r2SCAN run on MgHfRe2Fe2 in No. 6 finished: density of states within about 0.4 eV of the Fermi level = 0.692 states/eV per atom, spin polarisation near the Fermi level = 8.41 %, largest spin moment on one atom = 2.218 μB
r²SCAN+D3(BJ) run on MgAl2H8 in No. 164, 2D form, 3 layers finished: height between the outermost atoms = 18.15 Å, mean spacing of the layers = 5.723 Å
PBEsol run on MoGeSi in No. 107 finished: density of states within about 0.2 eV of the Fermi level = 0.141 states/eV per atom
LDA run on AgCuSn in No. 139, (0 0 1) facet, 6.3 Å film (remark: doubtful: it includes the strain energy of another functional's geometry) finished: surface energy = 0.62 J/m²
PBE+D4 run on CaCdF4 in R-3m, (11-20) surface, 3.8 Å film finished: electron affinity = 3.33 eV
PBE run on Pb3SeTe2 in P-3m1, (11-20) surface, 9.1 Å film finished: surface energy = 0.22 J/m²
r²SCAN+D3(BJ) run on Bi2Sb2SeTe5 in No. 12, 2D form, 2 layers finished: ionization potential = 5.11 eV
r2SCAN run on WIrO4 in Cmmm finished: density of states within about 0.2 eV of the Fermi level = 0.249 states/eV per atom
PBE run on Ta2Co in No. 140, (1 0 1) facet, 5.8 Å film finished: surface energy = 2.80 J/m²
HSE06 run on 9R-ZnS, (11-20) facet, 3.8 Å film finished: calculated band gap = 4.23 eV [experiment: bulk ZnS (sphalerite, F-43m): band gap = 3.54 eV (298 K)]
LDA run on NaCl-type AgI, (1 1 0) facet, 6.3 Å film finished: electron affinity = 4.80 eV
SCAN run on cubic Cs2AgInCl6, Se at the Cl position, 8.33% Se finished: net spin moment of the cell = 1 μB, largest spin moment on one atom = 0.367 μB
PBEsol run on In2GaAsSb2 in No. 44, (0 1 0) facet, 20.2 Å film (remark: doubtful: the k-points may have missed a band edge, or a crossing of bands) finished: ionization potential = 4.56 eV
r²SCAN+D3(BJ) run on Cs3RbF4 in Pm-3m, neutral F vacancy (next to 6 Cs), 32-atom cell finished: calculated widest gap near the Fermi level = 5.187 eV, calculated gap between filled and empty levels = 0.415 eV
PET-OMat-S (machine-learned potential) run on EuFe2As2 in I4/mmm, neutral As vacancy, 25-atom cell, from the pure elements finished: formation energy = 2.83 eV
PBE run on AlCo in No. 187, (11-20) facet, 5.4 Å film (remark: doubtful: it includes the strain energy of another functional's geometry) finished: surface energy = 2.18 J/m²
r²SCAN+SOC run on Hf2Zr3N5 in No. 12, (1 0 0) facet, 4.6 Å film finished: calculated band gap = 0.00 eV
PET-OMAD-S (machine-learned potential) run on Zn3S2Se in No. 44, Al at the Zn position (next to 2 S and 2 Se), 1 in 15 finished: substitution energy = 0.09 eV
BLYP run on AlPb in C2/m, (100) surface, 21.1 Å film finished: density of states within about 0.2 eV of the Fermi level = 0.467 states/eV per atom
r2SCAN run on CsAgF3 in No. 140, (1 0 0) facet, 9.5 Å film finished: surface energy = 0.35 J/m²
vdW-DF-cx run on ZrTi2N3 in No. 12, Nb at the Zr position, 1 in 5 (remark: doubtful: it includes the strain energy of another functional's geometry) finished: substitution energy = 1.18 eV
MACE-MPA-0 (machine-learned potential) run on TiSnO4 in Pmn21, (100) surface, 6.2 Å film finished: surface energy = 1.19 J/m²
AM05 run on Fe5Co4Pd in P4/mmm, Ru substituting for Co (8-fold site), 25% Ru finished: density of states within about 0.4 eV of the Fermi level = 1.032 states/eV per atom, spin polarisation near the Fermi level = -39.52 %, net spin moment of the cell = 17.79 μB, largest spin moment on one atom = 2.825 μB
PBE run on Hf2ZrSnSe8, sheet finished: formation energy = -1.06 eV per atom
PBE+D3 run on Ca2NF in No. 166, (11-20) facet, 3.5 Å film finished: electron affinity = 1.73 eV
r2SCAN run on In2SbAs in No. 115, Zn at the In position, 12.5% Zn finished: lattice constant a = 4.424 Å, lattice constant c = 6.286 Å, mean distance from the doped site to its 4 nearest neighbours = 2.580 Å, change in volume per atom = -3.300 %
PBE run on NaLiMgC2O6 in R3 finished: elastic Debye temperature = 524.2 K
LDA run on KZnBi in No. 129, (1 0 0) facet, 11.8 Å film finished: work function = 3.31 eV
PBEsol run on TiPN3 in No. 38, neutral N monovacancy (next to 1 P), 30-atom cell (remark: doubtful) finished: net spin moment of the cell = 0.312 μB, largest spin moment on one atom = 0.060 μB
LDA (VWN) run on RuFe2Ni in No. 123, (1 1 0) facet, 6.3 Å film finished: density of states within about 0.2 eV of the Fermi level = 1.864 states/eV per atom, spin polarisation near the Fermi level = -13.91 %, largest spin moment on one atom = 2.824 μB
PET-OMat-S (machine-learned potential) run on FeCoSi4 in R-3m, (11-20) surface, 5.7 Å film finished: surface energy = 1.57 J/m²
PBEsol run on TiCrSi2 in No. 44, (1 0 0) facet, 7.4 Å film (remark: doubtful) finished: surface energy = 2.22 J/m²